wurtzite-type AlN with calcium substituted on 16.7% and hafnium on 16.7% of the cation sites, (0001) film, equibiaxial strain +2%, one SQS realization, cell contents Al<sub>32</sub>Ca<sub>8</sub>Hf<sub>8</sub>N<sub>48</sub> | r2SCAN+rVV10 (remark: this method missed its lab check) | ion-clamped dielectric constant perpendicular to c 4.98 | ε∞ (E ∥ c) 5.17
wurtzite GaN alloyed with Sc at 8.33% of the cation sites, (0001) film, equibiaxial strain 0%, one SQS realization, cell contents Ga<sub>44</sub>Sc<sub>4</sub>N<sub>48</sub> | r2SCAN+rVV10 (remark: this method missed its lab check) | ion-clamped dielectric constant perpendicular to c 5.49 | ε∞ (E ∥ c) 5.65
wurtzite AlN with 4.17% Mg on the cation sublattice and 4.17% O on the anion sublattice, zero stress, one Al<sub>46</sub>Mg<sub>2</sub>N<sub>46</sub>O<sub>2</sub> special quasirandom structure (SQS) | LDA (remark: the same calculation in r2SCAN+rVV10 missed its lab check) | ion-clamped dielectric constant perpendicular to c 4.40 | ε∞ (E ∥ c) 4.61
wurtzite GaN alloyed with Gd at 16.7% of the cation sites, (0001) film, equibiaxial strain 0%, one SQS realization, cell contents Ga<sub>40</sub>Gd<sub>8</sub>N<sub>48</sub> | r²SCAN (remark: the same calculation in r2SCAN+rVV10 missed its lab check) | ion-clamped dielectric constant perpendicular to c 5.87 | ε∞ (E ∥ c) 5.97
Hf-substituted wurtzite GaN (cation-site fraction 6.25%) with compensating cation vacancies (cation-site fraction 2.08%), zero stress, one Ga<sub>44</sub>Hf<sub>3</sub>N<sub>48</sub> special quasirandom structure (SQS) | LDA (remark: the same calculation in r2SCAN+rVV10 missed its lab check) | ion-clamped dielectric constant perpendicular to c 5.82 | ε∞ (E ∥ c) 6.00
wurtzite Al0.67Sc0.33N with Ca on 2.08% of the cation sites and Hf on 2.08% of the cation sites, stress-free, one quasi-random Al30Sc16HfCaN48 cell | r2SCAN+rVV10 (remark: this method missed its lab check) | ion-clamped dielectric constant perpendicular to c 5.05 | ε∞ (E ∥ c) 5.30
anion-substituted WZ Al<sub>0.75</sub>Sc<sub>0.25</sub>N ([As] = 4.17% of anions), zero stress, one Al<sub>36</sub>Sc<sub>12</sub>N<sub>46</sub>As<sub>2</sub> special quasirandom structure (SQS) | LDA (remark: the same calculation in r2SCAN+rVV10 missed its lab check) | ion-clamped dielectric constant perpendicular to c 5.51 | ε∞ (E ∥ c) 5.84
wurtzite-type GaN with zinc substituted on 16.7% and zirconium on 16.7% of the cation sites, (0001) film, equibiaxial strain +2%, one SQS realization, cell contents Ga<sub>32</sub>Zn<sub>8</sub>Zr<sub>8</sub>N<sub>48</sub> | LDA (remark: the same calculation in r2SCAN+rVV10 missed its lab check) | ion-clamped dielectric constant perpendicular to c 6.68 | ε∞ (E ∥ c) 6.80
wurtzite AlN alloyed with Lu at 33.3% of the cation sites, (0001) film, equibiaxial strain -2%, one SQS realization, cell contents Al<sub>32</sub>Lu<sub>16</sub>N<sub>48</sub> | LDA (remark: the same calculation in r2SCAN+rVV10 missed its lab check) | ion-clamped dielectric constant perpendicular to c 5.46 | ε∞ (E ∥ c) 5.61
wurtzite AlN with Hf on 12.5% of the cation sites and compensating vacancies on 4.17% of the cation sites, stress-free, one quasi-random Al40Hf6N48 cell | r2SCAN+rVV10 (remark: this method missed its lab check) | ion-clamped dielectric constant perpendicular to c 4.59 | ε∞ (E ∥ c) 4.80
wurtzite AlN with La on 16.7% of the cation sites, (0001) film at +1% biaxial strain, one quasi-random Al40La8N48 cell | r2SCAN+rVV10 (remark: this method missed its lab check) | ion-clamped dielectric constant perpendicular to c 5.14 | ε∞ (E ∥ c) 5.23
wurtzite AlN with Sc on 8.33% of the cation sites, (0001) film at -3% biaxial strain, one quasi-random Al44Sc4N48 cell | r2SCAN+rVV10 (remark: this method missed its lab check) | ion-clamped dielectric constant perpendicular to c 4.35 | ε∞ (E ∥ c) 4.59
wurtzite-type AlN with indium substituted on 8.33% and lutetium on 8.33% of the cation sites, zero stress, one Al<sub>40</sub>In<sub>4</sub>Lu<sub>4</sub>N<sub>48</sub> special quasirandom structure (SQS) | PBEsol (remark: the same calculation in r2SCAN+rVV10 missed its lab check) | ion-clamped dielectric constant perpendicular to c 5.02 | ε∞ (E ∥ c) 5.25
wurtzite-type Al<sub>0.75</sub>Sc<sub>0.25</sub>N with magnesium substituted on 2.08% and hafnium on 2.08% of the cation sites, zero stress, one Al<sub>34</sub>Sc<sub>12</sub>HfMgN<sub>48</sub> special quasirandom structure (SQS) | r2SCAN+rVV10 (remark: this method missed its lab check) | ion-clamped dielectric constant perpendicular to c 4.85 | ε∞ (E ∥ c) 5.07
wurtzite AlN with Sc on 16.7% of the cation sites, stress-free, one quasi-random Al40Sc8N48 cell | LDA (remark: the same calculation in r2SCAN+rVV10 missed its lab check) | ion-clamped dielectric constant perpendicular to c 4.91 | ε∞ (E ∥ c) 5.17
Hf-substituted wurtzite AlN (cation-site fraction 6.25%) with compensating cation vacancies (cation-site fraction 2.08%), (0001) film, equibiaxial strain -3%, one SQS realization, cell contents Al<sub>44</sub>Hf<sub>3</sub>N<sub>48</sub> | r²SCAN (remark: the same calculation in r2SCAN+rVV10 missed its lab check) | ion-clamped dielectric constant perpendicular to c 4.35 | ε∞ (E ∥ c) 4.59